{"formula": "Cu2ZrSe2S", "sg": "#12", "case": "n-type carriers", "xc": "r2SCAN + spin-orbit coupling", "remark": "The undoped crystal's own electrons and holes change the coefficient by 10 μV/K or more up to 10¹⁸ per cm³ at 600 K and up to 10¹⁹ at 900 K, and the second set's often at heavier doping and lower temperature too. Those values hang on the gap, and on giving electrons and holes the same relaxation time. r2SCAN usually makes a gap too narrow. HSE06 gives these bands a gap of 1.15 eV", "Seebeck coefficient at 900 K (doping 1e+18 per cm³) [μV/K]": -118, "Seebeck coefficient at 900 K (doping 1e+19 per cm³) [μV/K]": -350, "Seebeck coefficient at 900 K (doping 1e+20 per cm³) [μV/K]": -256, "Seebeck coefficient at 900 K (doping 1e+21 per cm³) [μV/K]": -68}
{"formula": "Cu2HgSnTe3Se", "sg": "#8", "case": "n-type carriers", "xc": "r2SCAN + spin-orbit coupling", "remark": "The undoped crystal's own electrons and holes change the coefficient by 10 μV/K or more up to 10¹⁹ per cm³ at 300 K, up to 10²⁰ at 600 K and up to 10²⁰ at 900 K, and the second set's often at heavier doping and lower temperature too. Those values, of which some even have their sign reversed, hang on the overlap, and on giving electrons and holes the same relaxation time. r2SCAN can close a real gap. HSE06 gives these bands a gap of 0.15 eV", "Seebeck coefficient at 900 K (doping 1e+18 per cm³) [μV/K]": -21, "Seebeck coefficient at 900 K (doping 1e+19 per cm³) [μV/K]": -27, "Seebeck coefficient at 900 K (doping 1e+20 per cm³) [μV/K]": -71, "Seebeck coefficient at 900 K (doping 1e+21 per cm³) [μV/K]": -47}
{"formula": "C6H4Cu2N4S2", "sg": "#14", "case": "n-type carriers", "xc": "HSE06 + spin-orbit coupling", "Seebeck coefficient at 900 K (doping 1e+18 per cm³) [μV/K]": -767, "Seebeck coefficient at 900 K (doping 1e+19 per cm³) [μV/K]": -569, "Seebeck coefficient at 900 K (doping 1e+20 per cm³) [μV/K]": -370, "Seebeck coefficient at 900 K (doping 1e+21 per cm³) [μV/K]": -163}
{"formula": "PbSb2Te4", "sg": "#166", "case": "n-type carriers", "xc": "HSE06 + spin-orbit coupling", "Seebeck coefficient at 900 K (doping 1e+18 per cm³) [μV/K]": -17, "Seebeck coefficient at 900 K (doping 1e+19 per cm³) [μV/K]": -132, "Seebeck coefficient at 900 K (doping 1e+20 per cm³) [μV/K]": -155}
{"formula": "LaMgSn2", "sg": "#121", "case": "n-type carriers", "xc": "HSE06 + spin-orbit coupling", "Seebeck coefficient at 900 K (doping 1e+18 per cm³) [μV/K]": 12, "Seebeck coefficient at 900 K (doping 1e+19 per cm³) [μV/K]": 12, "Seebeck coefficient at 900 K (doping 1e+20 per cm³) [μV/K]": 10, "Seebeck coefficient at 900 K (doping 1e+21 per cm³) [μV/K]": 7}
{"formula": "Bi3SbTe6", "sg": "#11", "case": "n-type carriers", "xc": "r2SCAN + spin-orbit coupling", "remark": "The undoped crystal's own electrons and holes change the coefficient by 10 μV/K or more up to 10¹⁹ per cm³ at 600 K and up to 10²⁰ at 900 K, and the second set's often at heavier doping and lower temperature too. Those values hang on the gap, and on giving electrons and holes the same relaxation time. r2SCAN usually makes a gap too narrow. HSE06 gives these bands a gap of 0.48 eV", "Seebeck coefficient at 900 K (doping 1e+18 per cm³) [μV/K]": -109, "Seebeck coefficient at 900 K (doping 1e+19 per cm³) [μV/K]": -146, "Seebeck coefficient at 900 K (doping 1e+20 per cm³) [μV/K]": -198, "Seebeck coefficient at 900 K (doping 1e+21 per cm³) [μV/K]": -64}
{"formula": "Ruddlesden–Popper Li2SrTa2O7", "sg": "#139", "case": "p-type carriers", "xc": "HSE06 + spin-orbit coupling", "Seebeck coefficient at 900 K (doping 1e+18 per cm³) [μV/K]": 834, "Seebeck coefficient at 900 K (doping 1e+19 per cm³) [μV/K]": 636, "Seebeck coefficient at 900 K (doping 1e+20 per cm³) [μV/K]": 438, "Seebeck coefficient at 900 K (doping 1e+21 per cm³) [μV/K]": 247}
{"formula": "CaNb2O3(PO4)2", "sg": "#15", "case": "n-type carriers", "xc": "r2SCAN + spin-orbit coupling", "Seebeck coefficient at 900 K (doping 1e+18 per cm³) [μV/K]": -780, "Seebeck coefficient at 900 K (doping 1e+19 per cm³) [μV/K]": -582, "Seebeck coefficient at 900 K (doping 1e+20 per cm³) [μV/K]": -384, "Seebeck coefficient at 900 K (doping 1e+21 per cm³) [μV/K]": -188}
{"formula": "CdZn4Te4S", "sg": "#44", "case": "p-type carriers", "xc": "r2SCAN + spin-orbit coupling", "Seebeck coefficient at 900 K (doping 1e+18 per cm³) [μV/K]": 598, "Seebeck coefficient at 900 K (doping 1e+19 per cm³) [μV/K]": 401, "Seebeck coefficient at 900 K (doping 1e+20 per cm³) [μV/K]": 216, "Seebeck coefficient at 900 K (doping 1e+21 per cm³) [μV/K]": 86}
{"formula": "Cu2ZnSiTe2Se2", "sg": "#5", "case": "n-type carriers", "xc": "HSE06 + spin-orbit coupling", "Seebeck coefficient at 900 K (doping 1e+18 per cm³) [μV/K]": -537, "Seebeck coefficient at 900 K (doping 1e+19 per cm³) [μV/K]": -344, "Seebeck coefficient at 900 K (doping 1e+20 per cm³) [μV/K]": -174}
{"formula": "ordered Hf0.5Ti0.5S3", "sg": "#6", "case": "n-type carriers", "xc": "HSE06 + spin-orbit coupling", "Seebeck coefficient at 900 K (doping 1e+18 per cm³) [μV/K]": -662, "Seebeck coefficient at 900 K (doping 1e+19 per cm³) [μV/K]": -465, "Seebeck coefficient at 900 K (doping 1e+20 per cm³) [μV/K]": -269, "Seebeck coefficient at 900 K (doping 1e+21 per cm³) [μV/K]": -96}
{"formula": "WO3", "sg": "P21/c", "case": "holes", "xc": "HSE06 + spin-orbit coupling", "Seebeck coefficient at 900 K (doping 1e+18 per cm³) [μV/K]": 851, "Seebeck coefficient at 900 K (doping 1e+19 per cm³) [μV/K]": 653, "Seebeck coefficient at 900 K (doping 1e+20 per cm³) [μV/K]": 455, "Seebeck coefficient at 900 K (doping 1e+21 per cm³) [μV/K]": 260}
{"formula": "orthorhombic Cu2GeSe3", "sg": "Imm2", "case": "holes", "xc": "r2SCAN + spin-orbit coupling", "remark": "The undoped crystal's own electrons and holes change the coefficient by 10 μV/K or more up to 10²¹ per cm³ at 300 K, up to 10²¹ at 600 K and up to 10²¹ at 900 K, and the second set's often at heavier doping and lower temperature too. Those values, of which some even have their sign reversed, hang on the overlap, and on giving electrons and holes the same relaxation time. r2SCAN can close a real gap", "Seebeck coefficient at 900 K (doping 1e+18 per cm³) [μV/K]": -12, "Seebeck coefficient at 900 K (doping 1e+19 per cm³) [μV/K]": -11, "Seebeck coefficient at 900 K (doping 1e+20 per cm³) [μV/K]": -4, "Seebeck coefficient at 900 K (doping 1e+21 per cm³) [μV/K]": 54}
{"formula": "BaGeTeO6", "sg": "P-31c", "case": "electrons", "xc": "r2SCAN + spin-orbit coupling", "Seebeck coefficient at 900 K (doping 1e+18 per cm³) [μV/K]": -553, "Seebeck coefficient at 900 K (doping 1e+19 per cm³) [μV/K]": -356, "Seebeck coefficient at 900 K (doping 1e+20 per cm³) [μV/K]": -173}
{"formula": "Ba3SiS5", "sg": "#140", "case": "n-type carriers", "xc": "HSE06 + spin-orbit coupling", "Seebeck coefficient at 900 K (doping 1e+18 per cm³) [μV/K]": -696, "Seebeck coefficient at 900 K (doping 1e+19 per cm³) [μV/K]": -498, "Seebeck coefficient at 900 K (doping 1e+20 per cm³) [μV/K]": -303, "Seebeck coefficient at 900 K (doping 1e+21 per cm³) [μV/K]": -124}
{"formula": "HgCd2Te2Se", "sg": "Cmc21", "case": "electrons", "xc": "HSE06 + spin-orbit coupling", "Seebeck coefficient at 900 K (doping 1e+18 per cm³) [μV/K]": -314, "Seebeck coefficient at 900 K (doping 1e+19 per cm³) [μV/K]": -146}
{"formula": "Bi6SeO12", "sg": "#148", "case": "n-type carriers", "xc": "r2SCAN + spin-orbit coupling", "Seebeck coefficient at 900 K (doping 1e+18 per cm³) [μV/K]": -696, "Seebeck coefficient at 900 K (doping 1e+19 per cm³) [μV/K]": -497, "Seebeck coefficient at 900 K (doping 1e+20 per cm³) [μV/K]": -299, "Seebeck coefficient at 900 K (doping 1e+21 per cm³) [μV/K]": -103}
{"formula": "lanthanum dioxymonocyanamide (La2O2(CN2))", "sg": "#164", "case": "n-type carriers", "xc": "r2SCAN + spin-orbit coupling", "Seebeck coefficient at 900 K (doping 1e+18 per cm³) [μV/K]": -766, "Seebeck coefficient at 900 K (doping 1e+19 per cm³) [μV/K]": -568, "Seebeck coefficient at 900 K (doping 1e+20 per cm³) [μV/K]": -370, "Seebeck coefficient at 900 K (doping 1e+21 per cm³) [μV/K]": -177}
{"formula": "SnSiF6", "sg": "Fm-3m", "case": "electrons", "xc": "HSE06 + spin-orbit coupling", "Seebeck coefficient at 900 K (doping 1e+18 per cm³) [μV/K]": -723, "Seebeck coefficient at 900 K (doping 1e+19 per cm³) [μV/K]": -524, "Seebeck coefficient at 900 K (doping 1e+20 per cm³) [μV/K]": -328, "Seebeck coefficient at 900 K (doping 1e+21 per cm³) [μV/K]": -143}
{"formula": "rubidium metaborate (RbBO2)", "sg": "#167", "case": "p-type carriers", "xc": "HSE06 + spin-orbit coupling", "remark": "The holes are so heavy that they may hop rather than move in bands, which the calculation assumes", "Seebeck coefficient at 900 K (doping 1e+18 per cm³) [μV/K]": 805, "Seebeck coefficient at 900 K (doping 1e+19 per cm³) [μV/K]": 607, "Seebeck coefficient at 900 K (doping 1e+20 per cm³) [μV/K]": 408, "Seebeck coefficient at 900 K (doping 1e+21 per cm³) [μV/K]": 205}
{"formula": "CN", "sg": "#58", "case": "n-type carriers", "xc": "r2SCAN + spin-orbit coupling", "Seebeck coefficient at 900 K (doping 1e+18 per cm³) [μV/K]": -744, "Seebeck coefficient at 900 K (doping 1e+19 per cm³) [μV/K]": -546, "Seebeck coefficient at 900 K (doping 1e+20 per cm³) [μV/K]": -348, "Seebeck coefficient at 900 K (doping 1e+21 per cm³) [μV/K]": -160}
{"formula": "CdAl4As4S", "sg": "#160", "case": "n-type carriers", "xc": "r2SCAN + spin-orbit coupling", "Seebeck coefficient at 900 K (doping 1e+18 per cm³) [μV/K]": -624, "Seebeck coefficient at 900 K (doping 1e+19 per cm³) [μV/K]": -426, "Seebeck coefficient at 900 K (doping 1e+20 per cm³) [μV/K]": -234, "Seebeck coefficient at 900 K (doping 1e+21 per cm³) [μV/K]": -81}
{"formula": "BaSn2O3", "sg": "#74", "case": "p-type carriers", "xc": "r2SCAN + spin-orbit coupling", "remark": "The undoped crystal's own electrons and holes change the coefficient by 10 μV/K or more up to 10¹⁸ per cm³ at 900 K, and the second set's often at heavier doping and lower temperature too. Those values hang on the gap, and on giving electrons and holes the same relaxation time. r2SCAN usually makes a gap too narrow. HSE06 gives these bands a gap of 1.28 eV", "Seebeck coefficient at 900 K (doping 1e+18 per cm³) [μV/K]": 485, "Seebeck coefficient at 900 K (doping 1e+19 per cm³) [μV/K]": 435, "Seebeck coefficient at 900 K (doping 1e+20 per cm³) [μV/K]": 244, "Seebeck coefficient at 900 K (doping 1e+21 per cm³) [μV/K]": 76}
{"formula": "BaMgSi", "sg": "P4/nmm", "case": "holes", "xc": "r2SCAN + spin-orbit coupling", "remark": "The undoped crystal's own electrons and holes change the coefficient by 10 μV/K or more up to 10²⁰ per cm³ at 300 K, up to 10²⁰ at 600 K and up to 10²¹ at 900 K, and the second set's often at heavier doping and lower temperature too. Those values hang on the overlap, and on giving electrons and holes the same relaxation time. r2SCAN can close a real gap. HSE06 gives these bands no gap", "Seebeck coefficient at 900 K (doping 1e+18 per cm³) [μV/K]": 22, "Seebeck coefficient at 900 K (doping 1e+19 per cm³) [μV/K]": 23, "Seebeck coefficient at 900 K (doping 1e+20 per cm³) [μV/K]": 29, "Seebeck coefficient at 900 K (doping 1e+21 per cm³) [μV/K]": 47}
{"formula": "La3CuSiSe7", "sg": "P63", "case": "electrons", "xc": "r2SCAN + spin-orbit coupling", "Seebeck coefficient at 900 K (doping 1e+18 per cm³) [μV/K]": -635, "Seebeck coefficient at 900 K (doping 1e+19 per cm³) [μV/K]": -437, "Seebeck coefficient at 900 K (doping 1e+20 per cm³) [μV/K]": -240, "Seebeck coefficient at 900 K (doping 1e+21 per cm³) [μV/K]": -56}
{"formula": "MgGeN2", "sg": "I-42d", "case": "holes", "xc": "HSE06 + spin-orbit coupling", "Seebeck coefficient at 900 K (doping 1e+18 per cm³) [μV/K]": 817, "Seebeck coefficient at 900 K (doping 1e+19 per cm³) [μV/K]": 619, "Seebeck coefficient at 900 K (doping 1e+20 per cm³) [μV/K]": 422, "Seebeck coefficient at 900 K (doping 1e+21 per cm³) [μV/K]": 236}
{"formula": "C16H16CdN6O8", "sg": "#2", "case": "n-type carriers", "xc": "HSE06 + spin-orbit coupling", "remark": "The electrons are so heavy that they may hop rather than move in bands, which the calculation assumes", "Seebeck coefficient at 900 K (doping 1e+18 per cm³) [μV/K]": -759, "Seebeck coefficient at 900 K (doping 1e+19 per cm³) [μV/K]": -560, "Seebeck coefficient at 900 K (doping 1e+20 per cm³) [μV/K]": -361, "Seebeck coefficient at 900 K (doping 1e+21 per cm³) [μV/K]": -153}
{"formula": "SrAgAsO4", "sg": "#63", "case": "p-type carriers", "xc": "HSE06 + spin-orbit coupling", "Seebeck coefficient at 900 K (doping 1e+18 per cm³) [μV/K]": 794, "Seebeck coefficient at 900 K (doping 1e+19 per cm³) [μV/K]": 596, "Seebeck coefficient at 900 K (doping 1e+20 per cm³) [μV/K]": 398, "Seebeck coefficient at 900 K (doping 1e+21 per cm³) [μV/K]": 203}
{"formula": "CaZnTi2O6", "sg": "#15", "case": "p-type carriers", "xc": "HSE06 + spin-orbit coupling", "Seebeck coefficient at 900 K (doping 1e+18 per cm³) [μV/K]": 812, "Seebeck coefficient at 900 K (doping 1e+19 per cm³) [μV/K]": 613, "Seebeck coefficient at 900 K (doping 1e+20 per cm³) [μV/K]": 416, "Seebeck coefficient at 900 K (doping 1e+21 per cm³) [μV/K]": 224}
{"formula": "AgGaSeS", "sg": "#9", "case": "n-type carriers", "xc": "HSE06 + spin-orbit coupling", "Seebeck coefficient at 900 K (doping 1e+18 per cm³) [μV/K]": -404, "Seebeck coefficient at 900 K (doping 1e+19 per cm³) [μV/K]": -215, "Seebeck coefficient at 900 K (doping 1e+20 per cm³) [μV/K]": -76}
{"formula": "Ba2Cd2As3", "sg": "#12", "case": "p-type carriers", "xc": "r2SCAN + spin-orbit coupling", "remark": "The undoped crystal's own electrons and holes change the coefficient by 10 μV/K or more up to 10¹⁹ per cm³ at 600 K and up to 10¹⁹ at 900 K, and the second set's often at heavier doping and lower temperature too. Those values, of which some even have their sign reversed, hang on the gap, and on giving electrons and holes the same relaxation time. r2SCAN usually makes a gap too narrow. HSE06 gives these bands a gap of 0.65 eV", "Seebeck coefficient at 900 K (doping 1e+18 per cm³) [μV/K]": -9, "Seebeck coefficient at 900 K (doping 1e+19 per cm³) [μV/K]": 115, "Seebeck coefficient at 900 K (doping 1e+20 per cm³) [μV/K]": 180, "Seebeck coefficient at 900 K (doping 1e+21 per cm³) [μV/K]": 32}
{"formula": "monoclinic strontium orthosilicate", "case": "p-type carriers", "xc": "r2SCAN + spin-orbit coupling", "remark": "The holes are so heavy that they may hop rather than move in bands, which the calculation assumes", "Seebeck coefficient at 900 K (doping 1e+18 per cm³) [μV/K]": 831, "Seebeck coefficient at 900 K (doping 1e+19 per cm³) [μV/K]": 633, "Seebeck coefficient at 900 K (doping 1e+20 per cm³) [μV/K]": 435, "Seebeck coefficient at 900 K (doping 1e+21 per cm³) [μV/K]": 238}